r²SCAN with HSE06 band edges run on NiPb on amorphous SiO2 (remark: a learned potential made the glass; doubtful) finished: p-type Schottky barrier height = 5.249 eV
r²SCAN+rVV10 run on LaCd (110) [Pm-3m] on Po (100) [Pm-3m] finished: work of separation W_sep = 1.97 J/m², closest atomic contact across the interface = 2.83 angstrom, contact potential difference (CPD) = -1.32 eV
r²SCAN+rVV10 run on CdTe (100) [F-43m] on HgCdTe2 (001) [P-4m2] [zincblende (100)] finished: work of separation W_sep = 0.68 J/m², closest atomic contact across the interface = 2.82 angstrom, interfacial dipole shift = 0.00 eV
r2SCAN run on crystalline W3ScN4 gate on a-HfO2, with 2 interfacial O atoms per nm² (remark: a learned potential made the glass) finished: work function Φ of the detached electrode = 4.542 eV, work of separation W_sep without relaxation = 3.767 J/m²
r2SCAN run on ZnO (10-10)–Nb3Ga interface finished: γ_int = 0.24 J/m²
r²SCAN+rVV10 with HSE06 band edges run on LiBr (100) [Fm-3m] with a CuGaTe2 (103) [I-42d] overlayer finished: valence band offset Ev(film) − Ev(substrate) = 2.84 eV, conduction band offset Ec(film) − Ec(substrate) = -2.10 eV
r²SCAN+rVV10 with dielectric-dependent hybrid r²SCAN band edges run on CuInSe2 (103) [I-42d] with a CuGaSe2 (103) [I-42d] overlayer, lattice match 2 (remark: not checked against measurements) finished: valence band offset Ev(film) − Ev(substrate) = 0.08 eV, conduction band offset Ec(film) − Ec(substrate) = 0.62 eV
r2SCAN run on crystalline IrNb gate on a-ZrO2, with 2 interfacial O atoms per nm² (remark: a learned potential made the glass; this method failed its lab check) finished: Φm,eff = 4.120 eV
r²SCAN+rVV10 with HSE06 band edges run on BeS (110) [F-43m] with a CdSe (11-20) [P63mc] overlayer finished: valence band offset Ev(film) − Ev(substrate) = 0.72 eV, conduction band offset Ec(film) − Ec(substrate) = -1.90 eV
r²SCAN with HSE06 band edges run on H-terminated diamond (110)–Ni2Si interface (remark: this method failed its lab check) finished: n-type Schottky barrier height = 4.89 eV, p-type Schottky barrier height = 0.41 eV
r²SCAN+rVV10 run on NdSe (100) [Fm-3m] on Pd2B (010) [Pnnm] finished: work of separation W_sep = 1.86 J/m², closest atomic contact across the interface = 2.58 angstrom, contact potential difference (CPD) = -2.06 eV
r²SCAN with HSE06 band edges run on crystalline Nb3VC4 gate on a-HfO2, with 2 interfacial O atoms per nm² (remark: a learned potential made the glass; doubtful) finished: p-type Schottky barrier height = 2.817 eV
r²SCAN+rVV10 with HSE06 band edges run on MoSeTe/PtSe2 van der Waals heterostructure finished: conduction band offset Ec(top layer) − Ec(bottom layer) = 0.551 eV
r²SCAN with HSE06 band edges run on AlN (000-1)–Ni2In interface (remark: this method failed its lab check) finished: n-type Schottky barrier height = 3.44 eV, p-type Schottky barrier height = 2.17 eV
r²SCAN with HSE06 band edges run on AlN (000-1)–NbC interface (remark: this method failed its lab check) finished: n-type Schottky barrier height = 3.00 eV, p-type Schottky barrier height = 2.61 eV
r²SCAN+rVV10 with HSE06 band edges run on Pna21 CdP2(100) on C2/m As2Te3(001) finished: valence band offset Ev(film) − Ev(substrate) = -0.59 eV, conduction band offset Ec(film) − Ec(substrate) = 0.86 eV
r²SCAN+rVV10 run on Tl (0001)/polar orthorhombic hafnia-structured HfO2 (100) interface finished: interlayer distance at the interface = 2.45 angstrom
r²SCAN+rVV10 with HSE06 band edges run on C2/c Bi2Se3O10(11-1) on P3121 Te(10-10) finished: valence band offset Ev(film) − Ev(substrate) = -3.16 eV
r²SCAN with HSE06 band edges run on La on Ga2AsSb(110) (remark: this method failed a lab check: a barrier's change between two contacts on one III–V crystal; this method failed a lab check: a barrier's change between two nitrides or other such compounds on Si or Ge) finished: n-type Schottky barrier height = 0.17 eV, p-type Schottky barrier height = 0.24 eV
r²SCAN+rVV10 run on Ni (111) [Fm-3m] on GaGeTe (0001) [R-3m] (remark: this method failed a lab check: work of separation) finished: work of separation W_sep = 1.07 J/m²
dielectric-dependent PBE0 run on a-Nb0.7Al0.3O2.2–WSe2 monolayer interface (remark: a learned potential made the glass; this method failed its lab check) finished: computed band gap of the dielectric = 5.798 eV
r2SCAN run on Re3Nb gate on a-HfSiO4 (remark: a learned potential made the glass; this method failed a lab check: effective work function on HfO₂) finished: Φm,eff = 3.987 eV
r²SCAN+rVV10 run on ZnGa2O4 (110) [Fd-3m] on SiC (110) [F-43m] finished: work of separation W_sep = 2.36 J/m², closest atomic contact across the interface = 1.65 angstrom, interfacial dipole shift = 0.20 eV
HSE06 run on F-43m CdSe(100) on P-4m2 CdZnTe2(001) [zincblende (100)], fit 4 (remark: not checked against measurements) finished: valence band offset Ev(film) − Ev(substrate) = -0.81 eV, conduction band offset Ec(film) − Ec(substrate) = -0.96 eV